formula	case	theory	remark	net Bader charge of the reacting O atom at the TS [e]	net Bader charge of the reacting Si atom at the TS [e]	net Bader charge of the reacting Ni atom at the TS [e]	net Bader charge of the reacting C atom at the TS [e]
a-SiO2 slab with 4.1 surface OH per nm²	reaction O-[C3H9Si]* + NiCp2 → O-Ni(C5H5)* + [C3H9Si]C5H5 (NiCp2 = bis(cyclopentadienyl)nickel) at a full inhibitor layer of (dimethylamino)trimethylsilane (bound by SiMe3(NMe2) + H* → SiC3H9* + C2H7N; 2.8 per nm²), in-plane cell area 1.45 nm²	r2SCAN+rVV10	one patch of a glass that a learned potential made; the slab has a lower form	-1.60	2.84	0.93	-0.29